Crystal & System & Functional & Remark & Isotropic HFCC for lanthanum-139 [MHz] & Anisotropic HF constant b of ¹³⁹La (defined by A∥ = a + 2b) [MHz] \\
\hline
A-type lanthanum oxide & F-N pair (F_O–N_O), charge -1, spin 1/2, on the O site with 6 La at a mean 2.73 Å and the O site with 4 La at a mean 2.39 Å, about Cs symmetry, nucleus: La with 1 N at 2.30 Å and 6 O at 2.38 to 2.83 Å, 6.69 Å from the atom with the most spin & r²SCAN on HSE06 geometries & hardly checked against measurements for such a metal; this charge is never the stable one; the defect's images may have set the spin's place; the orbital term is left out, and may be large; the isotropic part lacks core polarization & 28.0 & -0.62 \\